First-principles data

compound; symmetry; theory; energy of mixing ΔE_mix (reference states: CaTi2O4 and MgTi2O4, both in space group Cmcm) [meV atom⁻¹]
CaMgTi4O8; Amm2; HSE; 0.970